DFT results

According to DFT-PBE, the neutral hydrogen interstitial in W3MoO12 (P4) (cell size N_atoms = 32) has a net spin magnetization integrated over the cell of 1 μB and a highest spin magnetic moment among all atomic sites of 0.713 μB.
According to DFT (LDA), germanium replacing gallium in GaAl3O6 (R3) (site fraction 1/4) has a net spin magnetization integrated over the cell of 0.966 μB and a highest spin magnetic moment among all atomic sites of 0.197 μB.
At the DFT-PBEsol level, germanium replacing phosphorus (site 8 of 8) in In3Al5P8 (Cm) (site fraction 1/16) (remark: doubtful) shows a net spin magnetization integrated over the cell of 0.333 μB and a highest spin magnetic moment among all atomic sites of 0.052 μB.
At the WC level, a neutral zinc vacancy defect in a sheet of ZnGeCl6 (cell size N_atoms = 32) shows a net spin magnetization integrated over the cell of 2 μB and a highest spin magnetic moment among all atomic sites of 0.248 μB.